Calculated properties

an O vacancy with added 2 H near the interface of amorphous HfO2 on amorphous InGa3Zn2O8, 1.4 Å into the amorphous InGa3Zn2O8 from interface 1 by r2SCAN (remark: one site in one model; includes a wider rearrangement of the stack; a lower structure may be missing; the passivant doesn't stay bonded at the defect; binding against interstitial H probably comes from the glass's unlike sites, not an attraction; not checked against measurements) → binding energy (positive if bound) relative to 2 separate atoms of interstitial H 4.9 Å into the amorphous InGa3Zn2O8 (Fermi level at mid-gap of amorphous InGa3Zn2O8) 0.73 eV